GFN1-xTB (tight binding) predicts that Al₃PAs₂ (#156) has an elastic stiffness c44 of 26.41 GPa, an isotropic Poisson ratio (VRH) of 0.303, a H_V (empirical estimate) of 4.689 GPa, a polycrystalline longitudinal sound velocity of 5.708 km/s, a transverse elastic wave velocity in the polycrystal of 3.037 km/s and a θ_D^el of 363.2 K.
SevenNet-l3i5 (machine-learned potential) gives Co2ZrTiO6 (R3) an elastic stiffness c44 of 36.85 GPa, an isotropic Poisson ratio (VRH) of 0.368, a polycrystalline longitudinal sound velocity of 6.404 km/s, a transverse elastic wave velocity in the polycrystal of 2.929 km/s and a θ_D^el of 438.4 K.